First-principles data

* SnGeO4 in I-4: revPBE formation energy per atom -1.22 eV atom⁻¹